r2SCAN meta-GGA gives a (100)-oriented bct In surface (3.8 Å thin film) a nearest-neighbor distance averaged over all atoms of 3.132 Å, a slab thickness between the outermost nuclei of 1.712 Å and a shortest interatomic distance of 3.132 Å.
DFT (PBE) predicts that a sheet of AlInGa10Te10Se2 has a nearest-neighbor distance averaged over all atoms of 2.577 Å, a thickness excluding van der Waals radii of 5.471 Å, a cell length a of 8.220 Å, a lattice constant b of 12.04 Å, a mean interatomic distance between indium and its 4 nearest neighbouring atoms of 2.741 Å and a mean interatomic distance between aluminum and its 4 nearest neighbouring atoms of 2.573 Å.
DFT (PBE) predicts that a (10-10)-oriented hexagonal ZrHf5N6 surface (space group P-62m) (14.2 Å thin film) has a nearest-neighbor distance averaged over all atoms of 2.214 Å, a slab thickness between the outermost nuclei of 12.52 Å and a shortest interatomic distance of 2.072 Å.
DFT (PBEsol) predicts that a 2D form of Sn2Ge3S7Se3 has a nearest-neighbor distance averaged over all atoms of 2.468 Å, a thickness excluding van der Waals radii of 3.160 Å, a cell length a of 3.553 Å, a lattice constant b of 30.76 Å, a mean interatomic distance between tin and its 6 nearest neighbouring atoms of 2.561 Å and a mean interatomic distance between germanium and its 6 nearest neighbouring atoms of 2.486 Å.